DFT results

formula, space group, case, theory, remark, result
V_O in a-In-Ga-Zn-O (In:Ga:Zn = 4:1:1), -, "174-atom sample no. 2, Fermi level at the conduction band minimum, against ½O2", HISS, a learned potential made the glass; not checked against measurements; corrected for the glass's own relaxation, "E_form (q = +2, most stable site) 2.96 eV"
amorphous InZnO_x (In/Zn = 1/5), -, "O atom (bonded to 1 In and 3 Zn; to 4 Zn without the defect; 3.87 Å from the defect) at interstitial H (charge -1; as a hydroxyl; nearest metals In at 2.3 Å, Zn at 2.4 Å, Zn at 2.5 Å, Zn at 2.5 Å and Zn at 2.6 Å)", r2SCAN meta-GGA, "such values missed their lab check; a learned potential made the glass; metals trap two of the electrons, and in HSE06 such forms are almost never as stable as charge +1", ¹⁷O quadrupole coupling C_Q (eQV_zz/h) -1.82 MHz; EFG asymmetry parameter η 0.81
pristine Ru(0001), -, "surface Ru atom (bonded to 9 Ru, and to W of the adsorbate; 0.1 Å above the adsorbate-free surface's top heavy atom) beside the adsorbed product of the step WCl5 → WCl4* + Cl*, coverage 0.99 per nm²", r2SCAN ΔSCF on r2SCAN+rVV10 geometries, "its lab check passed, but had no case like this; the product may have lower forms", "Fermi-referenced Ru 3d5/2 XPS binding energy calibrated to a single measured peak 279.84 eV; Ru 3d5/2 chemical shift referenced to the substrate's own Ru 3d5/2 line -0.16 eV; Ru 3d5/2 core-level shift excluding final-state screening, relative to the same line of the substrate -0.20 eV; final-state term of ΔEB(Ru 3d5/2) relative to the substrate peak 0.04 eV"
amorphous InGaZnO4 quenched at 270 K/ps, -, "O atom (bonded to 2 In, 1 Ga and 1 Zn at 1.92 to 2.37 Å), defect-free, quenched sample 8", LAK on r2SCAN geometries, "such values missed their lab check; a learned potential made the glass; the sign means little, as η is near 1", ¹⁷O quadrupole coupling C_Q (eQV_zz/h) 2.31 MHz
cubic BAs, F-43m, "Al on B's site, neutral", PBEsol (partly with r2SCAN force constants) + T-matrix, not checked against measurements, frequency of resonant phonon scattering 3.8 THz
gas-phase ion-pair formation e⁻ + Si(nBu)F3 → SiF3⁻ + nBu⁺ (rearranged) + e⁻, -, -, PBE0-D3(BJ)//ωB97X-D3(BJ), not checked against measurements, "Eth (thermochemical, 0 K) 8.80 eV"
(CH3)2CHNHCH(CH2)CH3⁻ + H dissociation channel of electron attachment to an isolated HNiPr2 molecule, -, parent molecule: diisopropylamine, CCSD(T)//ωB97X-D3(BJ), not checked against measurements, "Eth (thermochemical, 0 K) 3.90 eV"
osmium (Os), "P6_3/mmc, hexagonal", "free-standing (11-20) slab, 1.1 nm thick,, 8 atomic layers", RPBE on rescaled r2SCAN geometries, not checked against measurements; the relaxation wasn't fully converged, energy per atom relative to the bulk crystal at 0 K 0.629 eV per atom; effective surface energy γ_eff at 0 K (excess energy per nominal area) 3.87 J/m²
non-crystalline AlN, -, "reaction Al-N + NH3 → Al-NH2 + H-N of one molecule with one Al-N bond, at one 2.06 Å bond picked for a low transition state, with the attacked Al bonded to 5 N, and the leaving N to 4 Al at angles of 99°, 116° and 137° to the bond", r2SCAN on r2SCAN+rVV10 geometries, "barely checked against measurements; a learned potential made the glass; other bonds change too; probably about 0.2 eV too low, to judge by coupled cluster on molecules; the search is unsure in glasses with a metal; includes the molecule's move from another atom, where it may react more easily; next to no barrier is left with zero-point energy", barrier height from the molecule's lowest-energy configuration adjacent to the bond 0.04 eV
Rh2Si (012), "Pnma, orthorhombic", "outer planes as cut: Si/Rh/Rh/Rh2 at depths of 0.0/0.2/0.3/0.9 Å, axes: 5.5 × 3.9 × 7.4 Å", rev-vdW-DF2, not checked against measurements, surface energy per unit area 2.4 J/m²
nickel monoaluminide (NiAl), "Pm-3m, cubic", "[001]-oriented step edge on the (110) face, unreconstructed, one layer high, from the vicinal (210) surface with terraces 6.1 Å wide, lowest-energy edge termination in PBEsol at midway chemical potentials, whose least coordinated atom is Al with 8 neighbours, with 0.5 more Al atoms per period than the crystal and its terraces would have, for the Al atom with 11 neighbours within 2.98 Å", DFT (PBEsol), -, "displacement u⊥ from the bulk lattice site (normal to the vicinal plane, positive outwards) 0.10 Å; average bond length change relative to bulk 0.7 %"
dissociative attachment process e + BrNO → O⁻ + NBr in the gas phase, -, -, PBE0-D3(BJ)//ωB97X-D3(BJ), not checked against measurements, "Eth (thermochemical, 0 K) 4.02 eV"